First-principles data

- polar orthorhombic (Pca21) Hf0.75Zr0.25O2 with Sr on 3.12% of the cation sites and compensating vacancies on 1.56% of the O sites, stress-free, one quasi-random Hf23Zr8SrO63 cell, uniform polarization reversal with the polar and spacer layers swapping roles: r²SCAN+rVV10 (remark: this method missed its lab check; another path to the same state is lower; real films switch at far lower fields) forward intrinsic coercive field (maximum-slope estimate from the switching path) 16.7 MV/cm, intrinsic coercive field for backward switching, from the steepest slope of the energy path 15.0 MV/cm
- La/W co-substituted Pca2₁ Hf0.5Zr0.5O2 (La on 6.25% of cation sites, W on 3.12% of cation sites), stress-free, one quasi-random Zr15Hf14La2WO64 cell, uniform polarization reversal with oxygen crossing the cation planes, through Pbcm: r2SCAN (remark: the same calculation in r2SCAN+rVV10 missed its lab check; real films switch at far lower fields) forward intrinsic coercive field (maximum-slope estimate from the switching path) 16.4 MV/cm, intrinsic coercive field for backward switching, from the steepest slope of the energy path 16.3 MV/cm
- Pca2₁ HfO2 with 12.5% Sc on cation sites, compensated by vacancies on 3.12% of O sites, (111) film at 0% biaxial strain, one quasi-random Hf28Sc4O62 cell, uniform polarization reversal with the polar and spacer layers swapping roles: r2SCAN (remark: the same calculation in r2SCAN+rVV10 missed its lab check; real films switch at far lower fields) forward intrinsic coercive field (maximum-slope estimate from the switching path) 11.0 MV/cm, intrinsic coercive field for backward switching, from the steepest slope of the energy path 11.5 MV/cm
- Hf0.5Zr0.5O2 (orthorhombic, Pca21, polar) with 1.56% of the anions replaced by N and 1.56% by F, stress-free, one quasi-random Hf16Zr16O62NF cell, uniform polarization reversal through the tetragonal structure: r2SCAN (remark: the same calculation in r2SCAN+rVV10 missed its lab check; real films switch at far lower fields) forward intrinsic coercive field (maximum-slope estimate from the switching path) 15.0 MV/cm, intrinsic coercive field for backward switching, from the steepest slope of the energy path 13.8 MV/cm
- ZrO2 (orthorhombic, Pca21, polar) with 3.12% of the anions replaced by N and 3.12% by F, stress-free, Zr32O60N2F2 cell, uniform polarization reversal with the polar and spacer layers swapping roles: r2SCAN (remark: the same calculation in r2SCAN+rVV10 missed its lab check; real films switch at far lower fields) forward intrinsic coercive field (maximum-slope estimate from the switching path) 11.4 MV/cm, intrinsic coercive field for backward switching, from the steepest slope of the energy path 5.4 MV/cm
- wurtzite ZnO with Cd on 25% of the cation sites, (0001) film at +3% biaxial strain, one quasi-random Zn36Cd12O48 cell, uniform polarization reversal through the layered hexagonal structure: LDA (remark: the same calculation in r2SCAN+rVV10 missed its lab check; real films switch at far lower fields) forward intrinsic coercive field (maximum-slope estimate from the switching path) 15.6 MV/cm, intrinsic coercive field for backward switching, from the steepest slope of the energy path 15.7 MV/cm
- polar orthorhombic (Pca21) ZrO2 with Zn on 6.25% of the cation sites and Mo on 6.25% of the cation sites, stress-free, one quasi-random Zr28Zn2Mo2O64 cell, uniform polarization reversal with the polar and spacer layers swapping roles: LDA (remark: the same calculation in r2SCAN+rVV10 missed its lab check; real films switch at far lower fields) forward intrinsic coercive field (maximum-slope estimate from the switching path) 7.1 MV/cm, intrinsic coercive field for backward switching, from the steepest slope of the energy path 9.7 MV/cm
- Pca2₁ HfO2 with 6.25% Er on cation sites, compensated by vacancies on 1.56% of O sites, (111) film at +2% biaxial strain, one quasi-random Hf30Er2O63 cell, uniform polarization reversal with oxygen crossing the cation planes, through Pbcm: PBEsol (remark: the same calculation in r2SCAN+rVV10 missed its lab check; real films switch at far lower fields) forward intrinsic coercive field (maximum-slope estimate from the switching path) 20.4 MV/cm, intrinsic coercive field for backward switching, from the steepest slope of the energy path 19.3 MV/cm